Computed values

gas-phase abstraction Pt(CH3)2(cod) + Cl → Pt(cyclo[CH2CH2CHCHCH2CHCHCH])(CH3)2 + HCl, cod: 1,5-cyclooctadiene by ωB97X-D3(BJ) -> Hirshfeld atomic charge of platinum in product 1 0.35 e, d(Cl–H) of the new bond in the second product 1.28 Å, second-product Mayer bond order for the newly created Cl–H bond 0.99, Hirshfeld atomic charge of Cl in the second reaction product -0.13 e
gas-phase abstraction Pt(MeCp)(CH3)3 + CH3 → Pt(cyclo[C(CH2)CHCHCHCH])(CH3)3 + CH4 by ωB97X-D3(BJ) -> Hirshfeld atomic charge of platinum in product 1 0.49 e, d(C–H) of the new bond in the second product 1.10 Å, second-product Mayer bond order for the newly created C–H bond 1.00, Hirshfeld atomic charge of C in the second reaction product -0.17 e